YSr₅S₆ (C2/m)
functional: r2SCAN+rVV10
strontium 4d density of states at the Fermi energy per eV per strontium atom: 0.30
yttrium 4d density of states at the Fermi energy per eV per yttrium atom: 0.66
sulfur 3p density of states at the Fermi energy per eV per sulfur atom: 0.025

Ba3Ge4Si2 (C2/m)
functional: r²SCAN
interband imaginary permittivity ε″ at 0.5 eV: 13
interband imaginary permittivity ε″ at 0.75 eV: 9.7
interband imaginary permittivity ε″ at 1 eV: 11
interband imaginary permittivity ε″ at 1.25 eV: 9.3
interband imaginary permittivity ε″ at 1.5 eV: 9.1
interband imaginary permittivity ε″ at 2 eV: 11

InSr₄O₅ (I4)
functional: r²SCAN
daylight transmission at 10 nm thickness: 95 %
spectral extent of optical hyperbolicity: 1.13 eV
average interband ε₂ between 800 and 2500 nm: 0.00

Zn₃Sm (Pnma)
functional: r²SCAN
samarium 5d density of states at the Fermi energy per eV per samarium atom: 1.08
zinc 3d density of states at the Fermi energy per eV per zinc atom: 0.010

Cr₂Sc₂Ge₂C (I4/mmm)
functional: r²SCAN
Cr–C nearest-neighbor distance: 1.99 Å
Sc–C nearest-neighbor distance: 2.26 Å
Cr–Ge nearest-neighbor distance: 2.70 Å

Y2ScGa2 (C2/m)
functional: r²SCAN
4p orbital population per Ga atom (occupied states): 2.6
centroid of the occupied Ga 4p PDOS (E_F = 0): -1.63 eV

InPtPdNi (F-43m)
functional: r²SCAN
⟨q_Bader⟩(Ni): 0.28 e
⟨q_Bader⟩(Pd): -0.34 e
⟨q_Bader⟩(Pt): -0.83 e
⟨q_Bader⟩(In): 0.89 e

InSc₄SiN₂ (P-6m2)
functional: r²SCAN
resistivity–mean free path product along the worst axis: 125 ×10⁻¹⁶ Ω m²

CrZnAgF₆ (P-31c)
functional: r2SCAN + spin-orbit coupling
orbital contribution to the Cr magnetic moment with spins oriented along the c axis: -0.027 μ_B
orbital moment μ_L of Cr with magnetisation parallel to [1 −1 0]: -0.026 μ_B

Co₃S₄ (C2/m)
functional: r²SCAN
largest spin magnetic moment in an atom-centered sphere: 2.12 μ_B

KAl₃Si₃O₁₂H₂ (Cc)
functional: r²SCAN
conduction-band effective mass along b: 0.47 m_e
m_e* at 7° from a: 0.48 m_e
electron effective mass at 7° from the normal to the ab plane: 0.54 m_e

Cu₃Li₄NaF₁₂ (Im-3)
functional: r²SCAN
average volume of sodium atoms by Bader partitioning: 8.8 Å³
average volume of lithium atoms by Bader partitioning: 2.8 Å³
average volume of copper atoms by Bader partitioning: 9.3 Å³
average volume of fluorine atoms by Bader partitioning: 12.6 Å³

Ti₁₁Se₄ (C2/m)
functional: r²SCAN
log-log slope of magnetic moment versus volume: 5.60
incompressibility K: 123 GPa

Cu₇Pt₅ (P2)
functional: r²SCAN
g(E_F): 0.39 per eV per atom

La2NiPd3Sn4 (P-4m2)
functional: r²SCAN
ΔE_f: -0.77 eV atom⁻¹

AgIn6Sn3 (P21/m)
functional: r²SCAN
⟨q_Bader⟩(Ag): -0.44 e
⟨q_Bader⟩(In): 0.16 e
⟨q_Bader⟩(Sn): -0.17 e

V2WMn (F-43m)
functional: r²SCAN
average volume of vanadium atoms by Bader partitioning: 10.7 Å³
average volume of tungsten atoms by Bader partitioning: 18.7 Å³
average volume of manganese atoms by Bader partitioning: 13.1 Å³

Ag3MnS4 (I-42m)
functional: r²SCAN
mean atomic volume: 21.6 A^3/atom

Cs₈SI₃Cl₃ (R-3m)
functional: r2SCAN+rVV10
mean atomic volume: 51.7 A^3/atom

GaTaZr (Ima2)
functional: r²SCAN
average interband ε₂ between 800 and 2500 nm: 35

Sn₂Au₉Sr₃ (Immm)
functional: r²SCAN
resistivity–mean free path product along the worst axis: 25.3 ×10⁻¹⁶ Ω m²

Pd₂GdGe₂ (I4/mmm)
functional: r²SCAN
average volume of gadolinium atoms by Bader partitioning: 18.0 Å³
average volume of palladium atoms by Bader partitioning: 19.0 Å³
average volume of germanium atoms by Bader partitioning: 17.9 Å³

Au₆CaSr₂ (P6/mmm)
functional: r²SCAN
spectral extent of optical hyperbolicity: 0.19 eV
average interband ε₂ between 800 and 2500 nm: 7.5

FeV2O6 (C2/m)
functional: r2SCAN+U
K/μ: 1.44
speed of sound (longitudinal): 5.08 km/s
transverse acoustic velocity: 3.05 km/s
average speed of sound: 3.37 km/s
Debye temperature (Θ_D): 447 K
minimal lattice thermal conductivity (k_min): 1.2 W/m·K